{"compound": "Ni26Bi15S16", "space_group": "Pm", "system": "(001) facet", "method": "r²SCAN", "remark": "on the Ni5S8 side of (001), nearest to Ni", "energy barrier for dissociating gaseous H2 on the surface (r²SCAN) [eV]": 0.14, "energy of the H2 dissociation transition state with the r2SCAN functional [eV]": 0.14}
{"compound": "ThHf5N8", "space_group": "P4332", "method": "r²SCAN", "bulk modulus K [GPa]": 212}
{"compound": "HfTa3PbB4", "space_group": "Immm", "method": "r²SCAN", "shear modulus μ [GPa]": 77, "E [GPa]": 198}
{"compound": "YCu2ScTe2Se2", "space_group": "P3m1", "method": "HSE06", "formation energy [eV/atom]": -1.21}
{"compound": "Na2YRu4P4", "space_group": "I4/mmm", "system": "face: (0 0 1)", "method": "r²SCAN", "{001} Wulff area fraction [%]": 65}
{"compound": "Ge7Si25", "space_group": "P1", "method": "HSE06", "calculated minimum direct band gap [eV]": 1.19, "calculated E_g (with SOC) [eV]": 1.04}
{"compound": "BaSr2La9Cu6N12", "space_group": "C2/m", "method": "r²SCAN", "bulk modulus K [GPa]": 100}
{"compound": "NiNb2O6", "space_group": "Pbcn", "system": "(211) facet", "method": "r2SCAN+U", "E_vac − E_VBM [eV]": 6.82}
{"compound": "In2Ga3AlAs6", "space_group": "P21", "method": "r2SCAN+rVV10", "net magnetic moment μ [μ_B/atom]": 0.00}
{"compound": "Al3SbTe3", "space_group": "Pmn21", "method": "r2SCAN+rVV10", "cell volume per atom [Å³ per atom]": 30.9}
{"compound": "Zr2OsPd2Tl2", "space_group": "I4/mmm", "method": "r²SCAN", "mass density [g cm⁻³]": 11.78, "formation energy ΔE_cp relative to the most competing phases [meV/atom]": 111, "atomization energy per atom [eV/atom]": 4.97, "density of states at the Fermi energy [per eV per atom]": 0.67}
{"compound": "LaYO3", "space_group": "Ibca", "method": "HSE06", "formation energy [eV/atom]": -3.59}
{"compound": "CuHgTeI", "space_group": "Pna21", "method": "r2SCAN+rVV10", "mass density [g cm⁻³]": 7.03, "formation energy ΔE_cp relative to the most competing phases [meV/atom]": 35, "atomization energy per atom [eV/atom]": 2.39}
{"compound": "HgAl2S4", "space_group": "P-42c", "method": "an optimally tuned hybrid (PBE-based)", "tuned fraction of short-range exact exchange [%]": 33.1, "spread of the WF selected for tuning [Å²]": 1.93}
{"compound": "CaTa2O6", "space_group": "Pbcn", "method": "HSE06", "calculated bandgap energy [eV]": 6.06, "measured": "CaTa2O6 (phase not stated): band gap 4.0 eV"}
{"compound": "Ag16PbCd8Ge7S32", "space_group": "P1", "method": "r2SCANh", "calculated E_g (with SOC) [eV]": 1.59, "mass density [g cm⁻³]": 4.86, "formation energy ΔE_cp relative to the most competing phases [meV/atom]": 12}
{"compound": "Hf6Zr4SnO21", "space_group": "P-1", "method": "r²SCAN", "formation energy [eV/atom]": -3.60}
{"compound": "Bi2O3", "space_group": "P42/nmc", "method": "r²SCAN", "net magnetic moment μ [μ_B/atom]": 0.00}
{"compound": "RaAg2SnS4", "space_group": "Ama2", "method": "DD-r2SCANH with spin-orbit coupling", "DD-r²SCANH direct–fundamental gap difference E_g,dir − E_g [eV]": 0.10}
{"compound": "GeSiSb2As2", "space_group": "Pbam", "method": "r²SCAN", "cell volume per atom [Å³ per atom]": 27.8}
{"compound": "La10Zn6O21", "space_group": "Fmm2", "method": "r2SCAN+U", "cell volume per atom [Å³ per atom]": 14.0}
{"compound": "NaCuAl2Si", "space_group": "I4/mmm", "system": "(001) facet", "method": "r²SCAN", "E_surf [J m-2]": 0.26}
{"compound": "KBi3O3SIF", "space_group": "P21/m", "system": "(107) surface", "method": "r2SCAN+rVV10", "remark": "perhaps lowered by a distortion", "E_surf [J m-2]": 0.60}
{"compound": "HfTa2C3", "space_group": "Immm", "method": "r²SCAN", "mass density [g cm⁻³]": 13.87, "formation energy ΔE_cp relative to the most competing phases [meV/atom]": 4, "atomization energy per atom [eV/atom]": 8.37, "density of states at the Fermi energy [per eV per atom]": 0.26}